Calculated properties

* decomposition of adsorbed Ir(CH2CHCH)(CO)3 to adsorbed Ir(CO)3 and adsorbed CH2CHCH on the Ir(211) surface: RPBE//rev-vdW-DF2 (remark: the barrier may be far too high, as the path may not begin at the reactant's lowest pose; only an estimate, as no saddle converged) E_TS − E_IS, with the adsorbed reactant as initial state 0.76 eV
* HN(CH3)2_ads → N(CH3)2_ads + H_ads on silicon-terminated TiSi2(111) with the C54 structure: optB88-vdW//rev-vdW-DF2 (remark: the same calculation in rev-vdW-DF2 missed its lab check) E_TS − E_IS, with the adsorbed reactant as initial state 0.91 eV, saddle-point energy with respect to the gaseous reactant -0.09 eV
* the reaction RuCp(CO)* → Ru(Cp)* + CO* on Ru(0001): RPBE//rev-vdW-DF2 E_TS − E_IS, with the adsorbed reactant as initial state 0.13 eV
* loss of one H atom from adsorbed CHCHC(C)O to the Mo(321) surface, leaving CCHC(C)O* and H*: r2SCAN+rVV10//rev-vdW-DF2 (remark: the same calculation in rev-vdW-DF2 missed its lab check) E_TS − E_IS, with the adsorbed reactant as initial state 0.51 eV
* reaction Al(iPr-amd)I* → AlI* + iPr-amd* on Al-terminated θ-CuAl2(001), iPr-amd: N,N'-diisopropylacetamidinate: RPBE//rev-vdW-DF2 E_TS − E_IS, with the adsorbed reactant as initial state 0.28 eV
* loss of one H atom from adsorbed CH3CH2CH3 to the Rh(111) surface, leaving CH3CH2CH2* and H*: rev-vdW-DF2 (remark: this method missed its lab check) E_TS − E_IS, with the adsorbed reactant as initial state 0.62 eV, saddle-point energy with respect to the gaseous reactant 0.19 eV
* the reaction Ni(cyclo[CCHCHCHCH])(NO)* → Ni(NO)* + cyclo[CCHCHCHCH]* on Si-terminated NiSi2(111): RPBE//rev-vdW-DF2 E_TS − E_IS, with the adsorbed reactant as initial state 0.92 eV
* surface reaction Mo(NH3)F2(ads) → Mo(NH2)F2(ads) + H(ads) on the Mo/N-terminated (001) plane of β-Mo2N: rev-vdW-DF2 (remark: this method missed its lab check) E_TS − E_IS, with the adsorbed reactant as initial state 0.95 eV
* the reaction CHCHCHC* → CHCHC* + CH* on Si-terminated ZrSi2(021) (axes c < a < b): RPBE//rev-vdW-DF2 E_TS − E_IS, with the adsorbed reactant as initial state 1.26 eV
* SiCl2CH3* → SiClCH3* + Cl* on the Si-terminated (10-11) surface of hexagonal MoSi2: r2SCAN+rVV10//rev-vdW-DF2 (remark: the same calculation in rev-vdW-DF2 missed its lab check) E_TS − E_IS, with the adsorbed reactant as initial state 0.27 eV
* loss of one H atom from adsorbed CHC to the Co(0001) surface, leaving C2* and H*: rev-vdW-DF2 (remark: this method missed its lab check) E_TS − E_IS, with the adsorbed reactant as initial state 1.22 eV
* the reaction CHCC* → CH* + C2* on Al/Ir-terminated IrAl(110): RPBE//rev-vdW-DF2 E_TS − E_IS, with the adsorbed reactant as initial state 0.83 eV
* AlHF_ads → AlF_ads + H_ads on aluminum-terminated Al3Ta(110): rev-vdW-DF2 (remark: this method missed its lab check; the saddle has no imaginary mode on a rigid slab; the top lies below the separated reactants or products) E_TS − E_IS, with the adsorbed reactant as initial state 0.56 eV
* reaction Al(N(CH3)2)3* → Al(N(CH3)2)2* + N(CH3)2* on Al/Rh-terminated RhAl(110) precovered with 12.4 F per nm², in-plane cell area 1.77 nm²: RPBE//rev-vdW-DF2 (remark: the surface itself rearranges; the layer rearranges into a higher form than its reference, and a lower one may exist; an adsorbed state may be short-lived; the layer has a lower arrangement that the search missed; the layer rearranges into a lower form than its reference; may include a further rebuilding of the surface) E_TS − E_IS, with the adsorbed reactant as initial state 0.21 eV
* reaction Ta(N(CH3)2)* → Ta(CH3NCH2)* + H* on Si-terminated TaSi2(10-12): optB88-vdW//rev-vdW-DF2 (remark: the same calculation in rev-vdW-DF2 missed its lab check; the barrier may be too low, as DFT didn't follow the whole path) E_TS − E_IS, with the adsorbed reactant as initial state 1.10 eV
* dissociation of adsorbed N(CH3)3 into adsorbed CH3N(CH2)CH3 and H on the Al/Sc-terminated Al3Sc(111) surface: RPBE//rev-vdW-DF2 E_TS − E_IS, with the adsorbed reactant as initial state 1.42 eV, saddle-point energy with respect to the gaseous reactant 1.20 eV